## hexagonal KPb2PCl2 in P-6m2, 6 GPa
PET-MAD-S 1.6 (machine-learned potential) results
volume: 25.2 Å³/atom

## In2Ga2PAs3 in R3m
PBE results
volume: 25.9 Å³/atom